First-principles data

| Crystal | Case | Functional | Remark | Result |
|---|---|---|---|---|
| zinc-blende SiGe | pair made of a germanium vacancy defect and a fluorine interstitial defect (Vac_{Ge}–F_{i}), alloy with ordered site occupancy, spin-only moment 0 μ_B at charge state +1, 1 μ_B at charge state 0 | r²SCAN | the same atoms are lower as another defect; one charge is never the lowest (negative U); one charge would lose its carrier to a band; this method missed its lab check | (1+/0) level relative to the valence band maximum -0.02 eV; (1+/0) level's depth below the conduction band minimum 0.79 eV |
| reaction of NiCl* with H* forming Ni* and HCl* on Ni/Si-terminated NiSi(111) | - | harmonic transition-state theory on RPBE//rev-vdW-DF2 | - | log10 of the site-normalized forward rate constant in s⁻¹ at unit coverages, 200 °C -8.4; log10 of the site-normalized forward rate constant in s⁻¹ at unit coverages, 300 °C -4.5; log10 of the site-normalized forward rate constant in s⁻¹ at unit coverages, 400 °C -1.8; lg(k_rev/s⁻¹) at 300 °C, site-normalised, unit coverages 8.1 |